DFT results

The reaction Co* + 2 Cl* + CH4(g) → Co vacancy + CoCl(CH3)(g) + HCl(g) at a top Co atom (originally bonded to 5 Cl) on (10-14) surface of CoCl2 (1.49 nm² cell) was studied in ωB97M-V//r2SCAN+rVV10 (remark: r2SCAN+rVV10 missed its lab check on which materials etch), where its ΔE_overall per atom removed equals 5.03 eV.

The reaction Hf* + 4 F* + SiCl4(g) → HfF3Cl(g) + SiFCl3(g) at the added Hf atom (originally bonded to 6 F) on HfF4 (100) with one HfF4 unit added (1.52 nm² cell) was studied in HSE06-D3(BJ)//r2SCAN+rVV10 (remark: r2SCAN+rVV10 missed its lab check on which materials etch), where its ΔE_overall per atom removed equals 1.38 eV.

Within r2SCAN+rVV10, the reaction Sn* + 4 F* + 4 SiCl4(g) → Sn vacancy + SnCl4(g) + 4 SiFCl3(g) at a top Sn atom (originally bonded to 6 F) on (001) surface of SnF4 (1.65 nm² cell) (remark: this method missed its lab check on which materials etch) is found to have a ΔE_overall per atom removed of 0.93 eV.

Within RPBE//r2SCAN+rVV10, the reaction La* + 3 F* + 3 CH3COOH(g) → La vacancy + La(CH3COO)3(g) + 3 HF(g) at a top La atom (originally bonded to 9 F) on (0001) surface of LaF3 (1.33 nm² cell) (remark: r2SCAN+rVV10 missed its lab check on which materials etch) is found to have a ΔE_overall per atom removed of 3.28 eV.

Within r2SCAN+rVV10, the reaction Al* + 3 F* + 2 H2(g) → Al vacancy + AlH2F(g) + 2 HF(g) at a top Al atom (originally bonded to 2 O and 2 F) on amorphous Al2O3 with 7.2×10¹⁴ F atoms/cm² (1.11 nm² cell) (remark: this method missed its lab check on which materials etch; one patch of a glass that a learned potential made; the surface is metastable, as it has a lower form) is found to have a ΔE_overall per atom removed of 6.79 eV.

The etch reaction GaF3(s) + 3 HNMe2(g) → Ga(NMe2)3(g) + 3 HF(g) of GaF3 (bulk) [R-3c] was studied in RPBE//r2SCAN+rVV10 (remark: only r2SCAN+rVV10 has a lab check's verdict), where its ΔE_overall per atom removed equals 3.03 eV.

The etch reaction HfF4(s) + 4 CH3OH(g) → Hf(OCH3)4(g) + 4 HF(g) of bulk HfF4 [C2/c] was studied in ωB97M-V//r2SCAN+rVV10 (remark: only r2SCAN+rVV10 has a lab check's verdict), where its ΔE_overall per atom removed equals 4.55 eV.

The reaction Al* + 3 F* + 3 SiBr4(g) → Al vacancy + AlBr3(g) + 3 SiFBr3(g) at a top Al atom (originally bonded to 5 F) on glassy AlF3 (1.39 nm² cell) was studied in r2SCAN+rVV10 (remark: this method missed its lab check on which materials etch; one site of one small amorphous model), where its ΔE_overall per atom removed equals 3.41 eV.

Within HSE06-D3(BJ)//r2SCAN+rVV10, the etch reaction InF3(s) + 2 HCl(g) → InFCl2(g) + 2 HF(g) of bulk InF3 [R-3c] (remark: only r2SCAN+rVV10 has a lab check's verdict) is found to have a ΔE_overall per atom removed of 1.90 eV.

The reaction Hf* + 4 F* + 2 HCOOH(g) → Hf vacancy + HfF2(HCOO)2(g) + 2 HF(g) at a top Hf atom (originally bonded to 5 F and 1 O) on amorphous HfO2 with 6.7 F per nm² (1.19 nm² cell) was studied in HSE06-D3(BJ)//r2SCAN+rVV10 (remark: r2SCAN+rVV10 missed its lab check on which materials etch; one patch of a glass that a learned potential made; the surface is metastable, as it has a lower form), where its ΔE_overall per atom removed equals 4.32 eV.

The reaction Ti* + 4 F* + 3 Hhfac(g) → Ti vacancy + TiF(hfac)3(g) + 3 HF(g) at a top Ti atom (originally bonded to 4 O and 2 F) on fluorinated anatase TiO2(101) surface bearing 10.3 F per nm² (1.16 nm² cell) was studied in HSE06-D3(BJ)//r2SCAN+rVV10 (remark: r2SCAN+rVV10 missed its lab check on which materials etch; the last uptake includes an O atom's return to its site), where its ΔE_overall per atom removed equals 4.23 eV.

Within HSE06-D3(BJ)//r2SCAN+rVV10, the etch reaction CuCl2(s) + NMe3(g) → CuCl2(NMe3)(g) of CuCl2 (bulk) [C2/m] (remark: only r2SCAN+rVV10 has a lab check's verdict) is found to have a ΔE_overall per atom removed of 0.58 eV.

Within rev-vdW-DF2//r2SCAN+rVV10, the reaction Ir* + 3 Hacac(g) → Ir(acac)3(g) + 1.5 H2(g) at the added Ir atom (originally bonded to 3 Ir) on Ir(111) with an adatom (1.59 nm² cell) (remark: not checked against measurements; its electronic state is in doubt) is found to have a ΔE_overall per atom removed of -0.61 eV.

The reaction Zn* + 2 F* + NMe3(g) → Zn vacancy + ZnF2(NMe3)(g) at a top Zn atom (originally bonded to 4 F and 1 O) on fluorinated wurtzite ZnO(10-10), with 11.9 F per nm² (1.34 nm² cell) was studied in RPBE//r2SCAN+rVV10 (remark: not checked against measurements; the surface is metastable, as it has a lower form), where its ΔE_overall per atom removed equals 0.78 eV.

The reaction Ga* + 3 HCl(g) + CO(g) → Ga vacancy holding 3 H + GaCl3(CO)(g) at a top Ga atom (originally bonded to 3 O) on clean β-Ga2O3(010) (1.37 nm² cell) was studied in RPBE//r2SCAN+rVV10 (remark: not checked against measurements; the surface is metastable, as it has a lower form), where its ΔE_overall per atom removed equals -4.09 eV.

The etch reaction Cu(s) + 2 HCl(g) + N2H4(g) → CuCl2(N2H4)(g) + H2(g) of bulk-phase Cu [Fm-3m] was studied in rev-vdW-DF2//r2SCAN+rVV10 (remark: only r2SCAN+rVV10 has a lab check's verdict), where its ΔE_overall per atom removed equals 0.09 eV.

The etch reaction 1/2 Y2O3(s) + 3 H(Me2amd)(g) → Y(Me2amd)3(g) + 1.5 H2O(g) (Me2amd = N,N'-dimethylacetamidinate) of bulk Y2O3 [Ia-3] was studied in HSE06-D3(BJ)//r2SCAN+rVV10 (remark: only r2SCAN+rVV10 has a lab check's verdict), where its ΔE_overall per atom removed equals 2.19 eV.

Within r2SCAN+rVV10, the etch reaction FeCl2(s) + H2(g) → FeHCl(g) + HCl(g) of bulk FeCl2 [C2/m] is found to have a ΔE_overall per atom removed of 3.93 eV.

The etch reaction NiCl2(s) + CH3CN(g) → NiCl2(CH3CN)(g) of bulk NiCl2 [R-3m] was studied in r2SCAN+rVV10, where its ΔE_overall per atom removed equals 1.59 eV.

Within r2SCAN+rVV10, the reaction Hf* + 4 F* + 2 PMe3(g) → Hf vacancy + HfF4(PMe3)2(g) at a top Hf atom (originally bonded to already come out onto the surface, 6.3 Å from its site, and has 6 F) on m-HfO2(-111) fluorinated to 18.3 F per nm² (in a rebuilt form of the surface, 1.31 nm² cell) (remark: not checked against measurements; the surface has many rebuilt forms, and lower ones may exist; the surface is metastable, as it has a lower form) is found to have a ΔE_overall per atom removed of 1.07 eV.

Within r2SCAN+rVV10, the reaction Hf* + 4 F* + 2 HBr(g) → Hf vacancy + HfF2Br2(g) + 2 HF(g) at a top Hf atom (originally bonded to 6 F) on glassy HfOF2 (1.39 nm² cell) (remark: this method missed its lab check on which materials etch; one site of one small amorphous model) is found to have a ΔE_overall per atom removed of 3.31 eV.

The reaction Mn* + 2 Cl* + Hacac(g) → Mn vacancy + MnCl(acac)(g) + HCl(g) at a top Mn atom (originally bonded to 5 Cl) on (10-14) surface of MnCl2 (1.58 nm² cell) was studied in RPBE//r2SCAN+rVV10 (remark: r2SCAN+rVV10 missed its lab check on which materials etch), where its ΔE_overall per atom removed equals 1.11 eV.

The reaction Zn* + 2 F* + 2 HBr(g) → Zn vacancy + ZnBr2(g) + 2 HF(g) at a top Zn atom (originally bonded to 5 F) on ZnF2(110) (1.65 nm² cell) was studied in RPBE//r2SCAN+rVV10 (remark: r2SCAN+rVV10 missed its lab check on which materials etch), where its ΔE_overall per atom removed equals 0.27 eV.

Within r2SCAN+rVV10, the reaction Zr* + 4 F* + SiBr4(g) → Zr vacancy + ZrF3Br(g) + SiFBr3(g) at a top Zr atom (originally bonded to 6 F) on β-ZrF4 (100) facet (1.54 nm² cell) (remark: this method missed its lab check on which materials etch) is found to have a ΔE_overall per atom removed of 3.08 eV.